Simulation summary

At the LDA on r²SCAN+rVV10 geometries level, a polar o-phase (Pca21) Hf0.5Zr0.5O2 (101) film with 8 layers of metal ions and vacuum on both sides (polar axis c, Hf and Zr in alternate planes, with 1 × (O replaced by NH) on each face per 37 Å² cell) (remark: not checked against measurements; includes the effect of the field from its faces' net charge; the bare film is only metastable; it may have no barrier to the lower form; only metastable) shows a ΔE per O → NH substitution vs. the bare slab (NH3 in, H2O out, negative if favorable) of 0.851 eV. At the r²SCAN+rVV10 level, a polar o-phase (Pca21) ZrO2 (011) film with 6 layers of metal ions and vacuum on both sides (polar axis c, with 1 × (F⁻ added on the positive face and O replaced by F on the negative face) per 38 Å² cell) (remark: not checked against measurements; the bare film is only metastable) shows a reaction energy per pair of surface charges added to the bare film, consuming HF and releasing H2O (negative = favorable) of -4.175 eV and an ionisation energy minus that of the adsorbate-free film (taken from the bulk valence band edge, mean of both sides) of 1.05 eV. According to r²SCAN+rVV10, a free-standing (001) slab of tetragonal (P42/nmc) HfO2 with 6 cation layers (indexed on a 3.6 × 3.6 × 5.2 Å cell, with 2 HF taken up on each face per 25 Å² cell) (remark: not checked against measurements; the bare film is only metastable; it may have no barrier to the lower form; only metastable) has a ΔE per adsorbed HF with respect to the clean film (negative when adsorption is favored) of -1.842 eV.